Computed values

r2SCAN meta-GGA run on ZnHgPb8Se8Te2 in Amm2 (remark: doubtful: the cell and its end members may not have kept one structure) finished: ΔE_mix vs. I4mm HgPb4Se4Te and I4mm ZnPb4Se4Te = -0.010 meV/atom